Hf0.5Zr0.5O2 in the tetragonal P42/nmc phase with 6.25% lanthanum and 3.12% tungsten substitution on the cation sublattice, zero stress, one Zr15Hf14La2WO64 special quasirandom structure (SQS)
functional: HSE06
remark: not checked against measurements; the tetragonal cell is distorted, and is tetragonal only on average
shortest pseudocubic lattice parameter: 5.113 Å
intermediate pseudocubic lattice parameter: 5.133 Å
long-axis lattice parameter of the pseudocubic cell: 5.221 Å